Simulation summary

Within ωB97M(2) with measured sublimation enthalpies, the reaction Mo(acac)3(g) + 9/2 HCHO(g) → Mo(s) + 9/2 C2H2(g) + 21/2 CO(g) + 21/2 H2(g) (acac: acetylacetonate) (remark: the same calculation in ωB97M-V missed its lab check) is found to have a 298 K reaction enthalpy of 16.67 eV. Within ωB97M-V with measured sublimation enthalpies, the reaction Ru(C6H6)(tmm)(g) + 2 (CH3)3CNH2(g) → Ru(s) + 8 C2H4(g) + 2 HCN(g) (tmm: trimethylenemethane) (remark: this method missed its lab check) is found to have a 298 K reaction enthalpy of 6.41 eV. Within ωB97M-V with measured sublimation enthalpies, the reaction Ir(MeCp)(chd)(g) + 63/2 N2O(g) → Ir(s) + 12 CO2(g) + 63/2 N2(g) + 15/2 H2O(g) (chd: 1,3-cyclohexadiene) (remark: this method missed its lab check) is found to have a 298 K reaction enthalpy of -97.76 eV. Within ωB97M(2) with measured sublimation enthalpies and rev-vdW-DF2's formation energy of the solid, the reaction Co(iPr-dad)2(g) + 2 SiH4(g) → CoSi2(s) + 8/3 CH3CCH(g) + 2 CH3CN(g) + C2H4(g) + 2 HCN(g) + 26/3 H2(g) (iPr-dad: 1,4-diisopropyl-1,4-diazabutadiene) (remark: the same calculation in ωB97M-V missed its lab check) is found to have a 298 K reaction enthalpy of 8.62 eV. the reaction Rh(acac)(CO)2(g) + 19/2 O3(g) → Rh(s) + 3 CO2(g) + 4 CO(g) + 19/2 O2(g) + 7/2 H2O(g) (acac: acetylacetonate) was studied in CCSD(T) with measured sublimation enthalpies, where its 298 K reaction enthalpy equals -33.26 eV. Within ωB97M(2) with measured sublimation enthalpies and rev-vdW-DF2's formation energy of the solid, the reaction 3 Ir(EtCp)(cod)(g) + 5 SiH2I2(g) → Ir3Si5(s) + 3 cyclo[C(CHCH3)CHCHCHCH](g) + 3 CHCCCH(g) + 6 C2H2(g) + 31/2 H2(g) + 10 I(g) (cod: 1,5-cyclooctadiene) (remark: the same calculation in ωB97M-V missed its lab check) is found to have a 298 K reaction enthalpy of 44.95 eV.